CoGa4PtSc2 in Amm2 | r2SCAN | gallium 4s occupation number per atom: 1.1 | occupied Ga 4s band center relative to the Fermi level: -6.86 eV | gallium 4p occupation number per atom: 2.4 | occupied Ga 4p band center relative to the Fermi level: -3.32 eV